Simulation summary

With r²SCAN+SOC, we obtain for a substitutional lead impurity at the indium site (Pb_In) in Hf2Au2In (space group P42/mnm) (1 out of 8) (remark: doubtful: it includes the strain energy of another functional's geometry) an energy of substitution of 0.95 eV.